hybrid DFT (HSE06) run on InPb2 (I4/mmm, tetragonal) (remark: without LO-TO splitting) finished: maximum zone-center phonon frequency (no LO-TO splitting) = 88 cm-1